HSE run on ordered Ca2IrIn0.5Ga0.5N [I4/mmm] finished: theoretical energy band gap = 0.00 eV